formula & space group & case & method & remark & result \\
\hline
In-Ga-Zn oxide (amorphous, 10:1:1 metal atomic ratio) & - & O atom (bonded to 3 In; 3.94 Å from the defect) at interstitial H (charge -1; as H on metal; nearest metals In at 1.9 Å, In at 2.2 Å, In at 2.6 Å, In at 3.2 Å and In at 3.3 Å) & LAK on r2SCAN geometries & such values missed their lab check; a learned potential made the glass; usually not the lowest form at this charge & electric quadrupole coupling constant C_Q of the O-17 nucleus 4.49 MHz \\
the reactant complex of the gas-phase oxidative addition RuCl2(CO)2 + Si2H6 → Ru(SiH3)2Cl2(CO)2 & - & singlet & PW6B95-D3(BJ)//ωB97X-D3(BJ) & not checked against measurements & enthalpy at 298 K with respect to the infinitely separated reactants -81.3 kJ mol⁻¹ \\
reaction Rh(C2H4)2(Cp)* + H* → Rh(C2H4)2* + CpH* on Rh(111) & - & - & harmonic transition-state theory on optB88-vdW//rev-vdW-DF2 & the same calculation in rev-vdW-DF2 missed its lab check on barriers; only an estimate, as no saddle converged & log10 of the forward rate constant in site⁻¹ s⁻¹ at 200 °C and unit coverages 4.3; log10 of the forward rate constant in site⁻¹ s⁻¹ at 300 °C and unit coverages 5.8; log10 of the forward rate constant in site⁻¹ s⁻¹ at 400 °C and unit coverages 6.9; log10(k$_{rev}$/s⁻¹) at 300 °C, per site at unit coverages -5.1 \\
IGZO & No. 160 & Pt$_{\mathrm{In}}$, ordered model, q = +1, n$_{def}$ = 1×10²⁰ cm⁻³, without phonon-carrier scattering & HSE06 (partly with r2SCAN force constants) + T-matrix and Boltzmann transport & the same calculation in r2SCAN missed its lab check on dopants that give free carriers; the defect's scattering is probably a little low; the real, disordered material conducts heat much less well & average rate of phonon scattering by defects at 0.5 THz from bond-stiffness changes alone 0.0070 ns⁻¹; average rate of phonon scattering by defects at 1 THz from bond-stiffness changes alone 0.10 ns⁻¹; average rate of phonon scattering by defects at 1.5 THz from bond-stiffness changes alone 0.58 ns⁻¹; average rate of phonon scattering by defects at 2 THz from bond-stiffness changes alone 2.4 ns⁻¹; average rate of phonon scattering by defects at 3 THz from bond-stiffness changes alone 48 ns⁻¹; average rate of phonon scattering by defects at 4 THz from bond-stiffness changes alone 48 ns⁻¹ \\
C on Cl's site in free-standing monolayer ZrNCl (β) & - & - & r2SCAN+rVV10 + SOC & such values missed their lab check & trap level E$_t$ − E$_v$ (2+/1+) 0.19 eV; trap depth E$_c$ − E$_t$ (2+/1+) 2.00 eV; ε(+2/+1) − E$_{vac}$ -6.75 eV; trap level E$_t$ − E$_v$ (1+/0) 1.48 eV; trap depth E$_c$ − E$_t$ (1+/0) 0.71 eV; ε(+1/0) − E$_{vac}$ -5.46 eV \\
the reaction Ni(dmap)2* → Ni(CH3N(CH3)CH2C(CH3)O)(dmap)* + H* on Si-terminated NiSi2(111) & - & dmap: 1-dimethylamino-2-propoxide & RPBE//rev-vdW-DF2 & only an estimate, as no saddle converged & reaction barrier measured from the adsorbed reactant 0.69 eV; E$_{TS}$ relative to the gas-phase reactant 0.75 eV \\
amorphous In-Ga-Zn oxide (In:Ga:Zn = 1:3:2) & - & Ga atom (bonded to 4 O; 3.60 Å from the defect) at interstitial H (charge -1; as H on metal; nearest metals Zn at 1.7 Å, Zn at 2.1 Å, Ga at 2.5 Å, In at 3.2 Å and Zn at 3.4 Å) & HSE06 on r2SCAN geometries & such values missed their lab check; a learned potential made the glass; usually not the lowest form at this charge & ⁷¹Ga quadrupole coupling C_Q (eQV_zz/h) -23.9 MHz \\
In-Ga-Zn oxide (amorphous, 1:1:2 metal atomic ratio) & - & O atom (bonded to 1 Ga and 2 Zn; to 1 In, 1 Ga and 2 Zn without the defect; 2.49 Å from the defect) at an O vacancy (charge 0; the missing O was bonded to 1 In, 1 Ga and 2 Zn; nearest metals In at 1.5 Å, Zn at 2.2 Å, Zn at 2.3 Å, Ga at 2.7 Å and Zn at 3.5 Å) & HSE06 on r2SCAN geometries & such values missed their lab check; a learned potential made the glass & electric quadrupole coupling constant C_Q of the O-17 nucleus 4.97 MHz \\